Simulation summary

We ran DFT-PBEsol on a neutral Ta-site vacancy (V_Ta) in hexagonal Hf1 Pd6 Ta1 (space group P6₃/mmc) (relative to the pure elements, supercell of 48 atoms) and found that its defect formation enthalpy ΔHf is 1.53 eV.